Simulation summary

HISS gives an N vacancy near the interface of a Si3N4 layer on the polar faces of Al0.25Ga0.75N (interface 2: N-polar Al0.25Ga0.75N(000-1) against Si3N4, site 0.8 Å into Al0.25Ga0.75N with 3 Ga and 1 Si neighbours) (remark: one site in one model; one charge is only metastable; not converged with the cell's size; the same calculation in HSE06 missed its lab check) a transition level above valence band of Al0.25Ga0.75N (-2/-3) of 4.93 eV. r²SCAN+rVV10 predicts that the etch step (*Si)SiF3 + HF(g) + HF(g) → *SiH + HF(g) + SiF4(g) (HF breaking the last Si-Si back bond, with a second HF as the proton's relay; once the site has reacted with 2 HF) on Si(110), with one H on each top Si atom (1.25 nm² cell) (remark: this method missed its lab check on barriers) has an activation barrier (from the adsorbed state) of 1.84 eV and a transition-state energy (relative to the separated reactants) of 1.18 eV. r2SCAN gives K_{Ga} in GaInZnO4 in R3m, rhombohedral a unpaired electrons (charge -1) of 1 and a unpaired electrons (charge -2) of 0.0. ωB97X-D3(BJ) predicts that gaseous AlCl(NH2)⁺ (singlet, cation of: amidochloroaluminium) has a Hirshfeld charge on the Al atom of 1.01 e, a Hirshfeld charge on the Cl atom of 0.00 e and a Hirshfeld charge on the amido ligand of 0.00 e. CCSD(T)//PBE0-D3(BJ) predicts that the gas-phase reaction Ta(CF3)Cl4 → Ta(CF3)Cl3 + Cl has a bond dissociation enthalpy at 298 K of 359.5 kJ/mol. r2SCAN gives Cl on O's site in amorphous Ga-Zn oxide (Ga:Zn = 2:1) (at an O site originally bonded to Ga at 1.85 Å, Ga at 2.03 Å, Zn at 2.12 Å, Zn at 2.15 Å, Fermi level at the conduction band minimum, against ½Cl2 and ½O2) (remark: a learned potential made the glass; not checked against measurements; one site in one model; in a larger cell the conduction band may take its electrons) a formation energy (charge -1) of 2.89 eV. ωB97M-V//ωB97X-D3(BJ) gives gaseous ZnCl(OH) (name: chloro(hydroxo)zinc) a O 2p share of the orbital emptied by vertical ionization of 76 %, a Cl 3p share of the orbital emptied by vertical ionization of 19 % and a root-mean-square radius of the orbital emptied by vertical ionization of 1.8 Å. optB88-vdW//rev-vdW-DF2 gives the elementary step CH2CHNH* → CH2CHN* + H* at the Al/Ni-terminated (110) surface of NiAl (remark: the same calculation in rev-vdW-DF2 missed its lab check) an activation barrier from the adsorbed reactant of 1.05 eV.